First-principles data

formula  space group  functional  result
Li₃NbS₂Se₂  Cmm2  r2SCANh  theoretical band gap Eg 3.43 eV
InLiO₂  P6₃/mmc  DFT (PBEsol)  formation energy per atom -1.70 eV atom⁻¹